Computed values

O (oxygen) [P4_2/mnm] by r²SCAN => magnetization M 1.00 Bohr magnetons per atom
FeIr4In3 [P4/mmm], under biaxial strain of +1.2% in the (001) plane by GAM (remark: doubtful: it relaxed to a cell whose proportions differ from the given one's by over 8%) => magnetization M 0.59 Bohr magnetons per atom
TiCrAl6 [P4/mmm] by r²SCAN => magnetization M 0.30 Bohr magnetons per atom
ordered MnClBr0.5I0.5 [R3m], +1% [0001] uniaxial strain, lateral dimensions fixed by rev-vdW-DF2 => magnetization M 1.67 Bohr magnetons per atom
SrRuTeO6 [P312] by LDA => magnetization M 0.22 Bohr magnetons per atom
Fe2Ni9Pb [P4/mmm], lattice fixed to that of Fe2Ni9Ge by optB88-vdW => magnetization M 0.80 Bohr magnetons per atom
Fe2CrCSn [P4/mmm], under biaxial strain of -2% in the (001) plane by HSE06 => magnetization M 1.35 Bohr magnetons per atom
Ag2FeSe2O6 [R-3m] by PBEsol+SOC (remark: not the ground state) => magnetization M 0.37 Bohr magnetons per atom
Pu2O3 [P-3m1], +1.2% uniaxial strain along [11-20] by SOGGA11 => magnetization M 2.00 Bohr magnetons per atom
La3FeO6 [Cmc2_1], spin-polarized, FM by WC => magnetization M 0.50 Bohr magnetons per atom
RhCo3Ni [Imm2] by HLE17 => magnetization M 0.00 Bohr magnetons per atom
GdCu2O4 [I41/a] by HISS => magnetization M 1.14 Bohr magnetons per atom